{"compound": "Cr1 La1 O1 S2", "space_group": "Pnma, orthorhombic", "method": "DFT (PBE)", "maximum atomic magnetic moment μ_max [μ_B]": 2.35, "net magnetization [T]": 0.39, "energy gain of the FM state over the most stable alternative spin configuration [meV per magnetic atom]": 1}